{"compound": "SrFe3O4", "space_group": "Pm-3n", "method": "r2SCAN+U", "calculated bandgap [eV]": 2.1}
{"compound": "CaZnPb", "space_group": "P3m1", "method": "r²SCAN", "calculated bandgap [eV]": 0.0}
{"compound": "Ba5Lu2Hf5O18", "space_group": "P3", "method": "DD-RSH-CAM with spin-orbit coupling", "calculated bandgap [eV]": 6.7}
{"compound": "MgTiO2", "space_group": "P63/mmc", "method": "r2SCANh", "calculated bandgap [eV]": 1.8}